DFT results

Formula & System & Theory & ¹⁴N Fermi contact hyperfine constant [MHz] & Axial part b of the ¹⁴N hyperfine interaction (A∥ = a$_{iso}$ + 2b) [MHz] & C$_Q$(¹⁴N) [MHz] & Local spin population from Voronoi analysis [electrons] \\
\hline
wurtzite AlN & Ti–Ga defect pair ($\mathrm{Ti_{Al}}$–$\mathrm{Ga_{Al}}$), charge 0, spin 1/2, about C1 symmetry, nucleus: N with 2 Al at 1.87 Å, 1 Ga at 1.93 Å and 1 Ti at 2.05 Å, 2.05 Å from the atom with the most spin & PBEsol on HSE06 geometries & -3.42 & 0.92 & 0.97 & 0.029 \\
hexagonal BN & N–B defect pair ($\mathrm{N_{B}}$–$\mathrm{B_{N}}$), at the measured lattice, charge +1, spin 1/2, about Cs symmetry, nucleus: N with 1 N at 1.34 Å and 2 B at 1.38 to 1.55 Å, part of the defect, 1.34 Å from the atom with the most spin & PBEsol on HSE06 geometries & 4.20 & 12.8 & -3.46 & 0.236 \\